First-principles data

compound; symmetry; system; method; remark; result
(101) tetragonal AlAuS2 surface; P42/m; 4.2 Å slab; WC; -; calculated electronic band gap 1.76 eV
monoclinic Cu2SrBa3Si4O14; Cm; -; r2SCAN0; -; "largest atomic spin magnetic moment 0.820 μB; formation energy referenced to the P-421m phases of Ba2CuSi2O7 and Sr2CuSi2O7 -0.258 meV/atom"
(100) tetragonal Pt2Ti2Mg surface; P4/mbm; 7.5 Å slab; DFT (r2SCAN); -; workfunction 4.22 eV
In2Ga2S3Se; R3m; -; HSE06+D3(BJ); -; "calculated maximum gap around the Fermi energy 1.684 eV; calculated gap between the highest occupied and lowest unoccupied levels 1.684 eV"
triclinic GaIn4P2As3; P1; neutral gallium-on-phosphorus antisite (next to 2 Ga and 2 In), 30-atom cell, chemical potentials of the pure elements; DFT-PBEsol; doubtful; energy of formation 1.68 eV
(110) tetragonal NbTi surface; P4/mmm; 9.7 Å slab; SOGGA; -; E_surf 2.30 J m-2
hexagonal GaInPd2Ti2; P-6m2; neutral vacancy on the gallium sublattice, 36-atom cell, chemical potentials of the pure elements; hybrid DFT (HSE06); doubtful: it includes the strain energy of another functional's geometry; energy of formation 1.60 eV
trigonal SnAu2In2; P-3m1; -; MACE-MPA-0 (machine-learned potential); -; bulk modulus B_0 46 GPa
tetragonal ZnPd5Se; P4/mmm; selenium-site chlorine, 1 out of 4; HISS; -; DOS near E_F (about ±0.4 eV) 0.212 states/eV per atom
triclinic Al2Ga5InSb8; P1; neutral vacancy on the aluminum sublattice (site 1 of 2), 32-atom cell, chemical potentials of the pure elements; r2SCAN+D3(BJ)-ATM; doubtful: it includes the strain energy of another functional's geometry; energy of formation 2.29 eV
tetragonal Pt4Rh4TiSc3Mg4; P-42m; -; DFT (r2SCAN); -; "ρ_calc 9.669 g cm⁻³; average nearest-neighbor distance 2.695 Å; unit cell dimension a 6.422 Å; c 6.129 Å; average distance d_avg from Sc to the 14 nearest atoms 2.930 Å; average distance d_avg from Ti to the 14 nearest atoms 2.884 Å"
cubic ordered Mg0.5Zn0.5Pt3; Fm-3m; -; DFT (r2SCAN); -; bulk modulus B_0 221 GPa
tetragonal MoNb8; I4/mmm; -; PET-MAD-S 1.6 (machine-learned potential); -; "modulus of rigidity (Hill average) 20.89 GPa; Young's modulus (Voigt–Reuss–Hill average) 59.07 GPa; second-order elastic constant C11 162.3 GPa; second-order elastic constant C12 91.42 GPa; second-order elastic constant C13 88.01 GPa; second-order elastic constant C33 170.3 GPa"
alpha-cristobalite-type beryllium fluoride; -; fluorine-site oxygen, 1 out of 16; hybrid DFT (HSE06); -; "calculated maximum gap around the Fermi energy 4.634 eV; calculated gap between the highest occupied and lowest unoccupied levels 3.997 eV; net spin magnetization integrated over the cell 1 μB; largest atomic spin magnetic moment 0.741 μB"
tetragonal ZrS (zirconium monosulfide); I41md; zirconium-site bismuth, 1 out of 18; DFT-PBEsol; -; substitution energy E_sub 4.56 eV
(010) triclinic Sn2In2Ag5 surface; P-1; 10.1 Å slab; hybrid DFT (HSE06); -; workfunction 4.06 eV